DFT results

formula; case; method; remark; solute binding energy at the most stable site relative to a substitutional site in bulk CuAl2, negative if bound [eV]
Cl substituting for Cu at the (211) twin boundary in θ-CuAl2; one solute atom per 0.74 nm²; DFT (PBEsol); "not checked against measurements; the solute relaxes over 1 Å off that site"; -0.74